interstitial O near the interface of amorphous Al2O3 on amorphous SiO2, 0.7 Å into the amorphous SiO2 from interface 2, bonded to 1 Al + 1 Si at charge +1, bonded to 1 Al + 1 Si at charge -2 by HISS (remark: one site in one model; shallow levels aren't counted; the defect moves or rebonds away from this site; its depth differs with its charge) => stable charge with the Fermi level at the VBM of amorphous Al2O3 1 e, stable charge with the Fermi level at the CBM of amorphous Al2O3 -2 e